Calculated properties

Task: estimate the r²SCAN+rVV10 result for (C4H4N2)(C6H2O2F4) (P-1).
Answer: elastic stiffness C24 9.0 GPa, elastic stiffness C25 2.3 GPa, elastic stiffness C26 -0.7 GPa, elastic stiffness C34 12.7 GPa, elastic stiffness C35 -1.1 GPa and elastic stiffness C36 -1.0 GPa

Task: estimate the r2SCAN meta-GGA result for SrZrNi10 (Pmmm).
Answer: plasma frequency 3.67 eV, vF,rms 3.01 ×10⁵ m/s, ρ·λ 12.7 ×10⁻¹⁶ Ω m², lowest free-carrier plasma energy 3.11 eV, maximum plasma frequency 4.17 eV and resistivity–mean free path product along the best axis 9.88 ×10⁻¹⁶ Ω m²